DFT results

## Bi2Sb4Te9, atomically thin sheet
PW91 results
directionally averaged hole effective mass (harmonic mean): 0.538 m_e

## Li2TeO3 (lithium tellurite) (Cc), +0.5% biaxial strain in the (100) plane
LDA results
remark: doubtful
directionally averaged hole effective mass (harmonic mean): 2.329 m_e

## BaTe2 (barium ditelluride) (I4/mcm), +1% biaxial strain in the (001) plane
PBEsol results
directionally averaged hole effective mass (harmonic mean): 0.375 m_e
E(ε) − E(0): 1.369 meV/atom
average of the two in-plane principal stresses (tension taken as positive): 0.608 GPa

## Y2GeSiO7 (Cm), -1% biaxial strain in the (010) plane
r2SCAN results
directionally averaged hole effective mass (harmonic mean): 3.211 m_e

## YLuO3 (R32)
vdW-DF-cx results
remark: doubtful
directionally averaged hole effective mass (harmonic mean): 1.915 m_e

## 2H-PbI2 (P-3m1), -3.6% biaxial strain in the (0001) plane, other dimensions held
MS2 results
directionally averaged hole effective mass (harmonic mean): 0.450 m_e

## In2NBr (R3m)
PBEsol results
remark: doubtful
directionally averaged hole effective mass (harmonic mean): 0.288 m_e

## In8Te2Se5S, sheet
PBE+D3(BJ) results
directionally averaged hole effective mass (harmonic mean): 0.276 m_e

## wurtzite gallium phosphide
PBEsol results
directionally averaged hole effective mass (harmonic mean): 0.234 m_e
lab value: GaP (F-43m): hole mass = 0.6 m_e (weighted average)

## LaBiFe2O6 (R3), -4.5% biaxial strain in the (11-20) plane
TPSS results
remark: doubtful
directionally averaged hole effective mass (harmonic mean): 1.595 m_e

## NiZnTi2O6 (R3)
PBEsol results
remark: doubtful
directionally averaged hole effective mass (harmonic mean): 2.186 m_e

## AlB3N4 (Imm2), at 1.5 GPa
PBE+D3 results
remark: doubtful
directionally averaged hole effective mass (harmonic mean): 1.188 m_e

## WMoS2Se2 (Pm), +3% biaxial strain in the (001) plane, other dimensions held
GFN1-xTB (tight binding) results
directionally averaged hole effective mass (harmonic mean): 0.566 m_e
E(ε) − E(0): 19.23 meV/atom
average of the two in-plane principal stresses (tension taken as positive): 5.365 GPa

## Rb2Pd3Te4 (Fddd), on the lattice of Rb2Pd3Se4
LAK results
remark: doubtful: the gap is so narrow that the bands may be inverted
directionally averaged hole effective mass (harmonic mean): 0.527 m_e

## beta-silicon nitride (P63/m), +1% biaxial strain in the (10-10) plane
PBEsol results
directionally averaged hole effective mass (harmonic mean): 0.997 m_e
E(ε) − E(0): 2.931 meV/atom
average of the two in-plane principal stresses (tension taken as positive): 4.591 GPa

## Mg4Si3GeN8 (P1)
r2SCAN results
directionally averaged hole effective mass (harmonic mean): 1.565 m_e

## Ta2O5 (C2/m), +1% biaxial strain in the (100) plane
optB86b-vdW results
directionally averaged hole effective mass (harmonic mean): 1.317 m_e

## Ba3SrNb2O9 (P-3m1), +3% biaxial strain in the (0001) plane
PBE results
directionally averaged hole effective mass (harmonic mean): 1.776 m_e
average of the two in-plane principal stresses (tension taken as positive): 4.992 GPa

## anatase titanium dioxide, +2.4% biaxial strain in the (001) plane, other dimensions held
GFN1-xTB (tight binding) results
remark: doubtful
directionally averaged hole effective mass (harmonic mean): 1.234 m_e
lab value: unstrained TiO2 (anatase, I41/amd): hole mass = 0.8 m_e (298 K)

## corundum-type indium(III) oxide (R-3c)
PBE results
remark: doubtful
directionally averaged hole effective mass (harmonic mean): 1.671 m_e

## ordered Ge0.25Si0.75O2 (P2/m)
PBEsol results
directionally averaged hole effective mass (harmonic mean): 1.237 m_e

## Li2AgSbBr6 (Fm-3m)
LAK results
directionally averaged hole effective mass (harmonic mean): 0.324 m_e

## ordered Zr0.25Ti0.75O2 (C222), +1.6% biaxial strain in the (010) plane
GFN1-xTB (tight binding) results
remark: doubtful
directionally averaged hole effective mass (harmonic mean): 2.902 m_e

## K2TaNbO6 (Fm-3m)
r2SCAN results
remark: doubtful
directionally averaged hole effective mass (harmonic mean): 1.477 m_e

## Ba3B2N4 (P212121)
r²SCAN+D3(BJ) results
remark: doubtful
directionally averaged hole effective mass (harmonic mean): 3.754 m_e

## Na3As-type sodium antimonide
WC results
directionally averaged hole effective mass (harmonic mean): 0.194 m_e

## B6N5P (R3), -1.2% biaxial strain in the (0001) plane
PBE results
directionally averaged hole effective mass (harmonic mean): 0.782 m_e

## ordered Ge2.5Si0.5N4 (I-4), +2.4% biaxial strain in the (001) plane
PBEsol results
remark: doubtful
directionally averaged hole effective mass (harmonic mean): 1.473 m_e

## Sr2TiPbO6 (P4/mmm)
PBEsol results
remark: doubtful
directionally averaged hole effective mass (harmonic mean): 1.219 m_e

## CaMgAsI (Pmm2)
WC results
remark: doubtful
directionally averaged hole effective mass (harmonic mean): 1.905 m_e

## AlNbO4 (Pbcn), -2.4% biaxial strain in the (001) plane
r2SCAN results
remark: doubtful
directionally averaged hole effective mass (harmonic mean): 1.043 m_e

## Bi2ScAlO6 (P4/mmm)
PBE results
remark: doubtful
directionally averaged hole effective mass (harmonic mean): 1.570 m_e